According to r²SCAN, LaTiTaO6 [P312] has a theoretical density of 6.32 g/cc, an energy relative to the most stable decomposition products of 21 meV atom⁻¹ and a cohesive energy of 7.19 eV/atom.

According to r2SCAN+rVV10, CdCoTe2 [Pmc21] has a theoretical density of 5.89 g/cc, an energy relative to the most stable decomposition products of 115 meV atom⁻¹ and a cohesive energy of 3.05 eV/atom.

At the r²SCAN level, Ba$_{3}$GaSnH$_{5}$ [R3m] shows a theoretical density of 4.47 g/cc, an energy relative to the most stable decomposition products of 29 meV atom⁻¹ and a cohesive energy of 2.99 eV/atom.

At the r²SCAN level, MgCuP [P6$_{3}$/mmc] shows a theoretical density of 4.25 g/cc, a cohesive energy of 3.46 eV/atom and a Fermi-level density of states of 0.07 per eV per atom.